Within r2SCAN meta-GGA, a (001)-oriented surface of orthorhombic SrCoGe2 in Cmcm, #63 is found to have an E_vac − EF of 3.73 eV.
The (10-1) surface of MnFeSi2 in P21 was studied in r2SCAN meta-GGA, where its E_vac − EF equals 4.98 eV.
The (011) surface of Y2Co2BeSi in C2/m was studied in r2SCAN meta-GGA, where its E_vac − EF equals 2.41 eV.
The (101) surface of AcNiRu in Imma was studied in r2SCAN meta-GGA, where its E_vac − EF equals 2.42 eV.
The (101) surface of V2Re in I4/mmm was studied in r2SCAN meta-GGA, where its E_vac − EF equals 3.85 eV.
Within r2SCAN meta-GGA, a (111)-oriented surface of tetragonal CaInN in P4/nmm, #129 is found to have an E_vac − EF of 3.95 eV.
Within r2SCAN+rVV10, a (100)-oriented surface of orthorhombic CuAsTe in Pnma, #62 is found to have an E_vac − EF of 4.46 eV.
A (100)-oriented surface of tetragonal Ni4H3 in I4/mmm, #139 was studied in r2SCAN meta-GGA, where its E_vac − EF equals 4.85 eV.
Within r2SCAN meta-GGA, a (4-1-32)-oriented surface of rhombohedral MnCo6Ni6B in R-3, #148 is found to have an E_vac − EF of 4.60 eV.
Within r2SCAN meta-GGA, a (21-30)-oriented surface of hexagonal Zr3Ta2N4 in P6_3/mmc, #194 is found to have an E_vac − EF of 3.19 eV.
Within r2SCAN meta-GGA, a (0001)-oriented surface of hexagonal Re3Pt4 in P6_3/m, #176 is found to have an E_vac − EF of 5.40 eV.
A (301)-oriented surface of tetragonal In8Bi in I4/mmm, #139 was studied in r2SCAN+rVV10, where its E_vac − EF equals 3.83 eV.
The (111) surface of MgPt2Sn3 in Pn-3m was studied in r2SCAN meta-GGA, where its E_vac − EF equals 4.18 eV.
Within r2SCAN meta-GGA, the (10-2) surface of Zr6Ga2C in P21/c is found to have an E_vac − EF of 3.51 eV.
A (107)-oriented surface of tetragonal Ru2Al2Si in I4/mmm, #139 was studied in r2SCAN meta-GGA, where its E_vac − EF equals 4.45 eV.
Within r2SCAN meta-GGA, a (001)-oriented surface of tetragonal Fe2Pt3Bi in I4/mmm, #139 is found to have an E_vac − EF of 3.81 eV.